ωB97M-V/SMD//B3LYP-D4 with no outer waters predicts that the aqueous conversion of [Zr(C2H4NO2)(OH)3(H2O)] (distorted octahedral, singlet, ligand bound by 1 amine N and 1 carboxyl O) to [Zr(C2H5NO2)(OH)4(H2O)] (octahedral, singlet, ligand bound by 1 carboxyl O, protonated at amine N) (balanced by liquid water; ligand, in any protonation state: glycinate) (remark: not checked against measurements) has a standard Gibbs energy change at 25 °C of 21.9 kJ/mol.
LC-ωPBE-D3(BJ)/SMD//B3LYP-D4 with no outer waters predicts that the aqueous conversion of [VO2(C3H2O4)(H2O)]⁻ (distorted trigonal bipyramidal, singlet, ligand bound by 2 carboxyl O) to [VO2(C3H3O4)(OH)]⁻ (tetrahedral, singlet, ligand bound by 1 carboxyl O, protonated at carboxyl O) (balanced by liquid water; ligand, in any protonation state: malonate) (remark: not checked against measurements) has a standard Gibbs energy change at 25 °C of -1.4 kJ/mol.
ωB97M-V/SMD//B3LYP-D4 with no outer waters gives the aqueous conversion of [In(C6H5O7)(H2O)3] (octahedral, singlet, ligand bound by 1 alcohol O and 2 carboxyl O, protonated at carboxyl O) to [In(C6H6O7)(OH)(H2O)2] (octahedral, singlet, ligand bound by 1 alcohol O and 2 carboxyl O, protonated at carboxyl O ×2) (balanced by liquid water; ligand, in any protonation state: citrate) (remark: not checked against measurements) a standard Gibbs energy change at 25 °C of 17.1 kJ/mol.
LC-ωPBE-D3(BJ)/SMD//B3LYP-D4 with no outer waters predicts that the aqueous conversion of [Ge(H2O)4]²⁺ (distorted seesaw, singlet) to [Ge(H2O)5]²⁺ (square pyramidal, singlet) (reaction balanced with liquid water) (remark: not checked against measurements) has a standard Gibbs energy change at 25 °C of 15.4 kJ/mol.
ωB97M-V/SMD//B3LYP-D4 with no outer waters predicts that the aqueous conversion of [Ce(NH2O)(H2O)6]²⁺ (distorted dodecahedral, doublet, ligand bound by 1 O on N and 1 amine N) to [Ce(NH2O)(H2O)7]²⁺ (capped square antiprismatic, doublet, ligand bound by 1 O on N and 1 amine N) (balanced by liquid water; ligand, in any protonation state: hydroxylamine) (remark: not checked against measurements) has a standard Gibbs energy change at 25 °C of 0.6 kJ/mol.
r²SCAN-D4/SMD//B3LYP-D4 with no outer waters gives the aqueous conversion of [MoO3(C2H3O2)(C2H4O2)]⁻ (distorted octahedral, singlet, ligand bound by 3 carboxyl O, protonated at carboxyl O) to [MoO2(C2H3O2)2(OH)]⁻ (octahedral, singlet, ligand bound by 3 carboxyl O) (balanced by liquid water; ligand, in any protonation state: acetate) (remark: not checked against measurements) a standard Gibbs energy change at 25 °C of -0.4 kJ/mol.
PBE0-D3(BJ)/SMD//B3LYP-D4 with no outer waters gives the aqueous conversion of [Ru(P2O7)(H2O)4]⁻ (octahedral, doublet, ligand bound by 2 phosphoryl O) to [Ru(HP2O7)(OH)(H2O)3]⁻ (octahedral, doublet, ligand bound by 2 phosphoryl O, protonated at phosphoryl O) (balanced by liquid water; ligand, in any protonation state: pyrophosphate) (remark: not checked against measurements) a standard Gibbs energy change at 25 °C of -4.2 kJ/mol.
PBE0-D3(BJ)/SMD//B3LYP-D4 with no outer waters gives the aqueous conversion of [Mn(NH3)3(H2O)3]²⁺ (octahedral, sextet) to [Mn(NH3)3(H2O)2]²⁺ (trigonal bipyramidal, sextet) (reaction balanced with liquid water) (remark: not checked against measurements) a standard Gibbs energy change at 25 °C of 6.8 kJ/mol.
r²SCAN-D4/SMD//B3LYP-D4 with no outer waters gives the aqueous conversion of [Cu(CN)(H2O)3] (roughly tetrahedral, singlet, ligand bound by 1 C) to [Cu(CN)(H2O)2] (trigonal planar, singlet, ligand bound by 1 C) (balanced by liquid water; ligand, in any protonation state: cyanide) (remark: not checked against measurements) a standard Gibbs energy change at 25 °C of -1.2 kJ/mol.
LC-ωPBE-D3(BJ)/SMD//B3LYP-D4 with no outer waters gives the aqueous conversion of [VO(C3H2O4)(OH)(H2O)2] (distorted octahedral, singlet, ligand bound by 2 carboxyl O) to [VO2(C3H3O4)(H2O)2] (trigonal bipyramidal, singlet, ligand bound by 1 carboxyl O, protonated at carboxyl O) (balanced by liquid water; ligand, in any protonation state: malonate) (remark: not checked against measurements) a standard Gibbs energy change at 25 °C of 2.7 kJ/mol.
ωB97M-V/SMD//B3LYP-D4 with 12 explicit outer waters and a learned potential's vibrations predicts that the aqueous conversion of [In(NO3)(H2O)5]²⁺ (octahedral, singlet, ligand bound by 1 O) to [In(NO3)(H2O)6]²⁺ (capped trigonal prismatic, singlet, ligand bound by 1 O) (balanced by liquid water; ligand, in any protonation state: nitrate) (remark: not checked against measurements; unsure by about 10 kJ/mol) has a standard Gibbs energy change at 25 °C of 2.0 kJ/mol.
ωB97M-V/SMD//B3LYP-D4 with 12 explicit outer waters and a learned potential's vibrations predicts that the aqueous conversion of [La(OH)3(H2O)5] (dodecahedral, singlet) to [La(OH)3(H2O)2] (square pyramidal, singlet) (reaction balanced with liquid water) (remark: not checked against measurements; unsure by about 10 kJ/mol) has a standard Gibbs energy change at 25 °C of 15.0 kJ/mol.